First-principles data

C2 Er1 Ta1 (space group R-3m) by SevenNet-0 (machine-learned potential) → c44 112.7 GPa, Poisson's ratio νH in the Hill approximation 0.280, polycrystalline longitudinal sound velocity 5.276 km s⁻¹, S-wave velocity of the polycrystalline material 2.916 km s⁻¹, Debye temperature derived from elastic moduli 410.3 K
Br1 Mo1 Te4, 2D form, uniaxial ΔL/L0 = +1% along the in-plane direction orthogonal to a shortest lattice vector by GGA-PBEsol → lowest optical phonon frequency at Γ (imaginary shown as negative) 16.62 1/cm